When [MoO2(H3SiO4)2(OH)]⁻(aq) (trigonal bipyramidal, singlet, ligand bound by 2 O, protonated at O ×6; ligand, in any protonation state: silicate) is calculated with ωB97M-V/SMD//B3LYP-D4 with no outer waters, the lowest Wiberg bond order from Mo to the ligand's O is 0.54, the highest Wiberg bond order from Mo to the ligand's O is 0.57, the lowest Wiberg bond order from Mo to oxo is 1.61, the highest Wiberg bond order from Mo to oxo is 1.70 and the Wiberg bond order from Mo to hydroxide is 0.71. When Zr(OtBu)4 adsorbed on hydroxylated α-Al2O3(0001), with 15.3 bridging OH per nm² (coverage 0.73 per nm², intact) is calculated with HSE06-D3//r2SCAN+rVV10 (remark: not checked against measurements), the adsorption energy (negative if bound) is -1.25 eV. We ran r2SCAN + defect scattering theory on interstitial N in PdAl in P213 (remark: not checked against measurements) and found that its residual resistivity in the dilute limit is 59.4 μΩ cm per at.%. We ran r2SCAN+rVV10 on a free-standing (-111) film of 8 cation layers cut from monoclinic (P21/c) Hf0.5Zr0.5O2 (Hf and Zr in alternate planes, in-plane lattice relaxed, with areas as cut, bare) (remark: not checked against measurements) and found that its mean cation Bader charge in cation layer 7 (counted from the face with the higher vacuum level) is 2.67 e and its mean cation Bader charge in cation layer 8 (counted from the face with the higher vacuum level) is 2.63 e. We ran LAK on r2SCAN geometries on an O atom (bonded to 2 In and 1 Zn; to 2 In and 2 Zn without the defect; 3.56 Å from the defect) at interstitial H (charge -1; as H on metal; nearest metals In at 1.8 Å, Zn at 2.1 Å, In at 2.8 Å, Ga at 3.1 Å and Zn at 3.3 Å) in a-InGaZnO4 cooled at a rate of 270 × 10¹² K/s (remark: such values missed their lab check; a learned potential made the glass; usually not the lowest form at this charge; includes a lasting rearrangement of the glass) and found that its quadrupole coupling C_Q of ¹⁷O is 3.23 MHz. We ran HISS on V_O + H near the interface of a-HfO2 on a-In3GaZn2O8 (5.1 Å into the amorphous HfO2 from interface 1) (remark: one site in one model; the defect moves or rebonds away from this site; a lower structure may be missing; the passivant doesn't stay bonded at the defect; not checked against measurements) and found that its passivation reaction energy (negative if exothermic) exchanging atoms with H2 molecules (Fermi level at mid-gap of amorphous In3GaZn2O8) is -1.50 eV. When a single W adatom on Pd(111) is calculated with transition-state theory on PBEsol (remark: the same calculation in r2SCAN+rVV10 missed its lab check on barriers; only a scale, as the barrier is under 3 kT), the rate per path of hopping in the easiest direction (25 °C) is 2.3e+11 s⁻¹, the rate per path of hopping in the easiest direction (100 °C) is 3.7e+11 s⁻¹, the rate per path of hopping in the easiest direction (250 °C) is 6.3e+11 s⁻¹ and the rate per path of hopping in the easiest direction (400 °C) is 8.5e+11 s⁻¹. We ran RPBE on rescaled rev-vdW-DF2 geometries on subsurface N interstitial in Pt(111) (the most weakly bound atom of an adsorbed layer of 4.2 N atoms/nm² (2 per cell), with the others left on the surface, most stable site up to 2.15 Å deep) (remark: the same calculation in rev-vdW-DF2 missed its lab check on pure metals; reference state: metastable, as a structure with two adatoms bonded lies lower) and found that its energy relative to N on the surface is 0.70 eV. We ran HSE06-D3(BJ)//r2SCAN+rVV10 on the etch step (*Ge)(*GeH)2GeF + HCl(g) → (*Ge)(*GeH)GeClF + *GeH2 (HCl breaking the Ge-Ge chain bond) on Ge(110):H (1 H per top Ge) (1.36 nm² cell) (remark: r2SCAN+rVV10 missed its lab check on barriers) and found that its activation barrier (from the adsorbed state) is 2.09 eV, its transition-state energy (relative to the separated reactants) is 1.75 eV and its reverse barrier is 1.40 eV. We ran r2SCAN + transition-state theory with r2SCAN vibrations on a monovacancy on the (321) surface of bcc molybdenum (ideal cut) (remark: this method missed its lab check on pure metals' adatoms; a lower path may exist) and found that its log10 of the defect's own diffusion coefficient in cm²/s at 300 °C (across [-111]) is -24.0, its log10 of the surface mass-transport diffusivity δD in cm³/s at 100 °C (across [-111]) is -52.2, its log10 of the surface mass-transport diffusivity δD in cm³/s at 300 °C (across [-111]) is -36.8 and its log10 of the surface mass-transport diffusivity δD in cm³/s at 400 °C (across [-111]) is -32.5. When tricarbonyl(trimethylenemethane)ruthenium adsorbed on a full inhibitor layer of methanesulfonic acid (bound by MeSO3H + NH2* → CH3SO3* + NH3; 3.4 per nm²), less one molecule per cell, on amorphous Si3N4 with surface densities of 4.3 NH2 and 4.3 NH per nm² (1.16 nm² cell) is calculated with transition-state theory on optB88-vdW//r2SCAN+rVV10 (remark: not checked against measurements; one patch of a glass that a learned potential made; the slab has a lower form; with estimated vibrations), the Arrhenius activation energy of molecular desorption (250 °C) is 0.73 eV, the log10 of the rate constant of molecular desorption in s⁻¹ (150 °C) is 8.9, the log10 of the rate constant of molecular desorption in s⁻¹ (250 °C) is 10.5 and the log10 of the rate constant of molecular desorption in s⁻¹ (350 °C) is 11.7. When a free-standing HfO2 slab (parent phase: monoclinic P21/c, orientation: (100), cation layers: 6) (with 2 HF taken up on each face per 27 Å² cell) is calculated with one-shot HSE06 on r2SCAN+rVV10 orbitals and geometries (remark: not checked against measurements; sensitive to the arrangement of H; the k-mesh can miss a band edge), the electron affinity (from the bulk band edge, mean of both faces) is 2.95 eV. When an adsorbate layer of NH on NiSi2(111) with Si termination (1.15 nm² cell) is calculated with optB88-vdW//rev-vdW-DF2 (remark: not checked against measurements; the surface itself rearranges; at best metastable in rev-vdW-DF2), the mean formation energy per adsorbate (9.5 per nm², against NH3(g) and H2(g)) is -0.09 eV and the mean formation energy per adsorbate (13.0 per nm², against NH3(g) and H2(g)) is 0.12 eV. We ran harmonic transition-state theory on rev-vdW-DF2 on bond scission in Mo(NH3)(CO)2* to give Mo(NH3)(CO)* and CO* on a β-Mo2N(001) slab terminated by Mo and N atoms (remark: this method missed its lab check on barriers; no saddle, as the path falls straight to the products) and found that its log10 of the backward rate constant in s⁻¹ (300 °C, per site at unit coverages) is 11.3. We ran r2SCAN ΔSCF on r2SCAN+rVV10 geometries on a C atom (in C3H9Si; bonded to 3 H and Si; one of 3 alike) of the adsorbed product of the step N-H* + SiMe3(NMe2) → N-SiMe3* + HNMe2 on Si(100)-2×1 surface saturated with H–Si–Si–NH2 dimers, all oriented the same way within a row (coverage 0.85 per nm²) (remark: not checked against measurements; the product may have lower forms) and found that its core-level C 1s binding-energy shift (relative to C bonded to 3 H and Si in gaseous SiMe3(NMe2)) is -0.94 eV, its initial-state part of the C 1s shift (relative to C bonded to 3 H and Si in gaseous SiMe3(NMe2)) is 0.11 eV and its final-state (screening) part of the C 1s shift (relative to C bonded to 3 H and Si in gaseous SiMe3(NMe2)) is -1.05 eV. When intact adsorbed H2O on distorted, bare (100) slab of cubic TaN (coverage 0.65 per nm²) is calculated with r2SCAN on r2SCAN+rVV10 geometries (remark: the thin slab distorts; the surface is metastable, as it has a lower form; at best metastable, as a reacted form is lower), the work function with the adsorbate is 3.03 eV. We ran DD-PBE0 on r2SCAN+rVV10 geometries on (La, N) co-substituted perovskite SrTiO3 (1 La on Sr sites and 1 N on O sites per 8 formula units) (lowest arrangement found, stress-free, space group P1) (remark: not checked against measurements) and found that its calculated band gap is 2.75 eV. When the Cu impurity in a Σ3 [1-10](112) symmetric tilt boundary of FCC Ir (1.38 solute atoms per nm²) is calculated with PBEsol (remark: the same calculation in r2SCAN missed its lab check), the segregation energy from its most stable site in bulk Ir (negative if bound) (most stable site) is -0.20 eV. We ran PBE0-D3(BJ)/SMD//B3LYP-D4 on the reaction of Ge(OH)3(NHGe(OH)3) with HCl in water to yield Ge(OH)3(NH2) and GeCl(OH)3 (undissociated molecules at 1 mol/L in pure water, no explicit solvent) (remark: checked against only a few measurements) and found that its Gibbs energy of reaction at 25 °C is -51.7 kJ/mol. When zb-GaN:Mg,Nb with Mg on 16.7% and Nb on 8.33% of cation sites (stress-free, one quasi-random Ga36Mg8Nb4N48 cell) is calculated with r2SCAN (remark: not checked against measurements), the lattice constant a is 4.565 Å. We ran r2SCAN+rVV10 on the etch step (*O)SiF3 + CF2(g) → SiF3-CF2-*O (CF2 inserting into the Si-O back bond; once the site has reacted with 2 HF) on amorphous SiO2 with 4.1 OH per nm² (at a site where one Si atom starts bonded to F at 1.56, F at 1.57, F at 1.57, O at 1.60 Å, 1.45 nm² cell) (remark: this method missed its lab check on barriers; one patch of a glass that a learned potential made; one site of one small amorphous model; the surface is metastable, as it has a lower form) and found that its activation barrier (from the adsorbed state) is 0.65 eV, its transition-state energy (relative to the separated reactants) is 0.21 eV and its reverse barrier is 1.11 eV. We ran TASK on r2SCAN geometries on SiGe (F-43m) with Ga on 1.56% of the Si sites (3.7×10²⁰ cm⁻³) (ordered alloy, periodic array of neutral dopants, at the undoped r2SCAN lattice, no spin-orbit coupling) (remark: not checked against measurements) and found that its dopant scattering potential for holes (rms matrix element times cell volume, between states 0.49 Å⁻¹ apart and 0.26 eV from the band edge) is 53 eV Å³. When a vacancy of C in C in Fd-3m (net spin 0 μB at charge 0 and 1 μB at charge -1, in a metastable form at charge -1) is calculated with HSE06 (remark: the spin is unsure; may be a broken-symmetry spin state), the mass-weighted displacement ΔQ between the charge states (0/-1) is 0.38 amu^½ Å and the largest displacement of an atom between the charge states (0/-1) is 0.04 Å. We ran PBE0-D3(BJ) on the gas-phase reaction Te(tBu)2 + HF → Te(tBu)F + isobutane (remark: not checked against measurements) and found that its reaction enthalpy at 298 K is 2.7 kJ/mol and its reaction entropy at 298 K and 1 bar is 40 J/(mol K). We ran r2SCAN on an O atom (neighbours In at 2.07 Å (which has 5 O), In at 2.12 Å (6 O), In at 2.14 Å (5 O), In at 2.45 Å (5 O); 2.38 Å from the defect) at an O vacancy holding one H (charge +1; as H on metal; the missing O was bonded to 3 In and 1 Zn; nearest metals Zn at 1.8 Å, In at 2.1 Å, In at 2.3 Å, In at 2.6 Å and In at 3.4 Å) in amorphous ternary oxide containing indium and zinc in a mole ratio of 2 to 1 (remark: such values missed their lab check; a learned potential made the glass; the sign means little, as η is near 1) and found that its quadrupole coupling C_Q of ¹⁷O is -2.35 MHz and its field-gradient asymmetry η is 0.94. When the reaction O-[C3H9Si]* + Ti(NMe2)4 → O-Ti(NMe2)3* + [C3H9Si]NMe2 (Ti(NMe2)4 = tetrakis(dimethylamido)titanium) at a full inhibitor layer of (dimethylamino)trimethylsilane (bound by SiMe3(NMe2) + H* → SiC3H9* + C2H7N; 3.4 per nm²) on amorphous TiO2 with 4.1 OH per nm² (1.46 nm² cell, gas at 10 Pa) is calculated with transition-state theory on optB88-vdW//r2SCAN+rVV10 (remark: not checked against measurements; an unconfirmed saddle; one patch of a glass that a learned potential made; with estimated vibrations), the Arrhenius activation energy of the reaction from the adsorbed state (250 °C) is 2.37 eV, the log10 of the rate constant of the reaction from the adsorbed state in s⁻¹ (250 °C) is -15.2, the log10 of the reverse rate constant in s⁻¹ (250 °C) is 1.0 and the log10 of the reaction probability per collision (250 °C) is -26.5. We ran B2GP-PLYP-D3(BJ)//ωB97X-D3(BJ) on the gas-phase dissociative electron attachment e⁻ + GaHEt → GaH⁻ + C2H5 (remark: not checked against measurements) and found that its thermochemical threshold energy at 0 K is 1.22 eV. We ran RPBE//rev-vdW-DF2 on the surface reaction RhCl(CO)_ads → RhCl_ads + CO_ads on Rh(111) with an O precoverage of 7.9 × 10¹⁴ atoms/cm² (1.01 nm² cell) (remark: the layer rearranges into a higher form than its reference, and a lower one may exist; the barrier may be too high, as the path starts above the reactants' lowest state; the search may have missed a lower arrangement of the layer) and found that its activation barrier from the adsorbed reactant is 1.01 eV and its reverse activation barrier from the separately adsorbed products is 0.92 eV. We ran LAK on r2SCAN geometries on a Ga atom (bonded to 4 O; to 5 O without the defect; 3.85 Å from the defect) at an O vacancy holding two H (charge 0; as two H on metals; the missing O was bonded to 1 In and 2 Ga; nearest metals Ga at 1.9 Å, In at 2.4 Å, In at 3.1 Å, Ga at 3.3 Å and Ga at 3.4 Å) in amorphous ternary oxide containing indium and gallium in a mole ratio of 1 to 2 (remark: such values missed their lab check; a learned potential made the glass; includes a lasting rearrangement of the glass) and found that its quadrupole coupling C_Q of ⁷¹Ga is -23.4 MHz. We ran B2GP-PLYP-D3(BJ)//ωB97X-D3(BJ) on the gas-phase dissociative ionization e⁻ + SiMe2(OiPr) → SiMe(OiPr)⁺ + CH3 + 2 e⁻ (remark: not checked against measurements) and found that its thermochemical threshold energy at 0 K is 9.79 eV. We ran ωB97X-D3(BJ) on gaseous Sn(O)H⁺ (singlet, rearranged, cation of: hydridooxotin) and found that its Hirshfeld charge on the Sn atom is 1.09 e, its Hirshfeld charge on the O atom is -0.33 e and its Hirshfeld charge on the H atom is 0.24 e. We ran LAK on r2SCAN geometries on an O atom (bonded to 2 In and 1 Zn; 3.64 Å from the defect) at interstitial H (charge -1; as H on metal; nearest metals In at 1.8 Å, Zn at 1.9 Å, Ga at 2.7 Å, In at 2.9 Å and In at 3.3 Å) in amorphous phase of In-Ga-Zn-O with 3:1:1 cation stoichiometry (remark: such values missed their lab check; a learned potential made the glass; usually not the lowest form at this charge) and found that its quadrupole coupling C_Q of ¹⁷O is 4.13 MHz.